Simulation summary

RuRhCo2 (P3m1), -0.75% biaxial strain in the (0001) plane
functional: PW91
density of states within about 0.2 eV of the Fermi energy: 1.046 states/eV per atom
mean Fermi speed: 3.694 10⁵ m/s
spin polarization near the Fermi level: -7.40 %
largest local spin magnetic moment μ_spin: 1.683 Bohr magnetons